DFT results

| compound | symmetry | system | theory | remark | defect formation energy [eV] |
|---|---|---|---|---|---|
| Cs$_3$PS$_3$ | R3m | neutral sulfur vacancy (V$_{S}$), 28-atom supercell, referenced to the pure elements | MACE-MPA-0 (machine-learned potential) | - | 2.03 |
| Zr6PdSn2 | P31m | neutral Sn vacancy, 27-atom cell, from the pure elements | r²SCAN-L | doubtful: it includes the strain energy of another functional's geometry | 3.58 |
| RhV$_3$Hf$_2$ | R$\bar{3}$m | neutral rhodium antisite on the hafnium site (Rh$_{Hf}$), 24-atom supercell, referenced to the pure elements | optB88-vdW | doubtful: it includes the strain energy of another functional's geometry | 0.61 |
| CaNi2Ga | P63/mmc | neutral Ni-on-Ga antisite, 32-atom cell, from the pure elements | revTPSS | doubtful: it includes the strain energy of another functional's geometry | 1.47 |
| SnPb$_2$Br$_6$ | R$\bar{3}$m | neutral tin vacancy (V$_{Sn}$), 36-atom supercell, referenced to the pure elements | r²SCAN+rVV10 | - | 1.57 |
| YAuBi2 | C2/m | neutral Bi vacancy (12-fold site), 32-atom cell, from the pure elements | HSE06 | doubtful: it includes the strain energy of another functional's geometry | 0.55 |
| Sn2GeSi11 | Cm | neutral Si vacancy (site 11 of 11), 42-atom cell, from the pure elements | optPBE-vdW | doubtful: it includes the strain energy of another functional's geometry | 2.67 |
| Ni2AgAl3 | P3m1 | neutral Ni-on-Ag antisite, 24-atom cell, from the pure elements | PBEsol | - | -0.13 |
| KTiPSe5 | P-1 | neutral P-on-Se antisite (site 4 of 4), 32-atom cell, from the pure elements | r²SCAN+D3(BJ)-ATM | doubtful: it includes the strain energy of another functional's geometry | 1.78 |
| La2Zn4Ga3Sn | P-4m2 | neutral B interstitial, 30-atom cell, from the pure elements | vdW-DF2 | doubtful: it includes the strain energy of another functional's geometry | 2.97 |
| Al$_6$GaAg$_2$ | C2/m | neutral neon interstitial (Ne$_{i}$), 27-atom supercell, referenced to the pure elements | rMS-RPBEl | doubtful: it includes the strain energy of another functional's geometry | 4.50 |
| La3CuN3 | P4/mmm | neutral La vacancy (6-fold site), 28-atom cell, from the pure elements | r²SCAN+SOC | - | 4.95 |
| NiScLiSi | F$\bar{4}$3m | neutral nickel vacancy (V$_{Ni}$), 32-atom supercell, referenced to the pure elements | MS2 | doubtful: it includes the strain energy of another functional's geometry | 1.65 |
| Nb$_3$CN$_2$ | Immm | neutral niobium vacancy (V$_{Nb}$) (site 1 of 2), 30-atom supercell, referenced to the pure elements | PET-OMat-S (machine-learned potential) | - | 1.69 |
| AlGa$_4$InAs$_6$ | Pm | neutral gallium antisite on the aluminum site (Ga$_{Al}$), 48-atom supercell, referenced to the pure elements | PET-MAD-S 1.6+D3(BJ) (machine-learned potential) | - | 0.31 |
| Sn$_2$Zn$_2$Ba$_3$ | C2/m | neutral tin vacancy (V$_{Sn}$), 28-atom supercell, referenced to the pure elements | PET-OMAD-S (machine-learned potential) | - | 1.53 |
| thallium trichlorostannate (TlSnCl$_3$) | R$\bar{3}$ | neutral tin vacancy (V$_{Sn}$), 30-atom supercell, referenced to the pure elements | r²SCAN+rVV10 | - | 0.93 |
| ordered Cd$_{0.75}$Zn$_{0.25}$Te | Pmc2$_1$ | neutral tellurium vacancy (V$_{Te}$) (site 1 of 4), 32-atom supercell, referenced to the pure elements | HSE06 | doubtful: it includes the strain energy of another functional's geometry | 2.92 |
| Al$_2$Pt$_3$Ca | P6/mmm | neutral aluminum vacancy (V$_{Al}$), 36-atom supercell, referenced to the pure elements | PET-MAD-S 1.6 (machine-learned potential) | - | 2.36 |
| Ba2CuGe3 | Fmmm | neutral Ba vacancy (next to 2 Cu and 10 Ge), 24-atom cell, from the pure elements | PET-MAD-S 1.6 (machine-learned potential) | - | 3.34 |
| Al$_2$Ga$_3$Sr$_3$ | P2$_1$/m | neutral gallium vacancy (V$_{Ga}$) (9-fold site), 32-atom supercell, referenced to the pure elements | r²SCAN+SOC | doubtful: it includes the strain energy of another functional's geometry | 1.47 |
| NbTi$_3$Zr$_2$N$_6$ | Pmm2 | neutral nitrogen vacancy (V$_{N}$) (site 2 of 6), 48-atom supercell, referenced to the pure elements | PBEsol | - | 2.33 |
| Sc12GaAl3 | P4/mmm | neutral Sc interstitial, 32-atom cell, from the pure elements | PBEsol | - | 3.34 |
| Sb$_2$S$_2$Se | C2/m | neutral sulfur vacancy (V$_{S}$) (2-fold site), 30-atom supercell, referenced to the pure elements | HSE06+D3(BJ) | doubtful: it includes the strain energy of another functional's geometry | 2.00 |